Q: What does LDA give for rock-salt NaF in Fm-3m?
A: The calculated min. direct gap is 5.750 eV.
In experiments on it, the band gap is 11.5 eV.